First-principles data

crystal  symmetry  theory  formation energy [eV/atom]
In2Al5P3Sb4  R3m  r2SCAN  -0.32